| compound | system | method | remark | apparent activation energy relative to the gas-phase reactant [eV] | change in transition-state energy from the clean surface, with both energies relative to the gas [eV] |
|---|---|---|---|---|---|
| reaction Ru(EtCp)2* → Ru(EtCp)* + (EtCp)* on Ru(10-15) precovered with 11.8 H per nm² | surface cell area 1.69 nm² | optB88-vdW//rev-vdW-DF2 | the same calculation in rev-vdW-DF2 missed its lab check on clean surfaces' barriers | -1.06 | 1.80 |